Simulation summary

Q: What does RPBE//rev-vdW-DF2 give for the reaction Ru(EtCp)* + O* → Ru(cyclo[C(CHCH3)CHCHCHCH])* + OH* on Ru(10-11) (remark: the barrier may be too low, as DFT didn't follow the whole path)?
A: The reaction barrier referenced to the separately adsorbed reactants is 1.43 eV.

Q: What does r²SCAN+rVV10//rev-vdW-DF2 give for the elementary step CCHCHCHCHCC* + O* → CCCHCHCHCC* + OH* on Mo(110) (remark: the same calculation in rev-vdW-DF2 missed its lab check)?
A: The reaction barrier referenced to the separately adsorbed reactants is 2.10 eV.

Q: What does RPBE//rev-vdW-DF2 give for the elementary step CNC(CH3)NC* + O* → CNC(CH2)NC* + OH* on Rh(111)?
A: The reaction barrier referenced to the separately adsorbed reactants is 1.88 eV.

Q: What does r²SCAN+rVV10//rev-vdW-DF2 give for the reaction NH3* + F* → NH2* + HF* on Ir(111) (remark: the same calculation in rev-vdW-DF2 missed its lab check; a lower minimum lies just before the saddle)?
A: The reaction barrier referenced to the separately adsorbed reactants is 0.97 eV.